Calculated properties

* monoclinic ZrO2 [P21/c], Ge on Zr's site next to Ge on Zr's site, charge +1, spin 1/2, about Ci symmetry, nucleus: Zr with 7 O at 2.01 to 2.31 Å, 2.26 Å from the atom with the most spin, mean of 2 alike: PBEsol on HSE06 geometries (remark: the isotropic part lacks core polarization) b(⁹¹Zr) (axial hf coupling, A∥ = a + 2b) -1.03 MHz
* HfZrO4 [Pc], Sr on Hf's site, polar orthorhombic phase, Hf and Zr in alternate (001) planes, charge -1, spin 1/2, about C1 symmetry, nucleus: Zr with 7 O at 2.03 to 2.29 Å, 4.01 Å from the atom with the most spin: PBEsol on HSE06 geometries (remark: this charge is never the stable one; the isotropic part lacks core polarization) b(⁹¹Zr) (axial hf coupling, A∥ = a + 2b) -5.97 MHz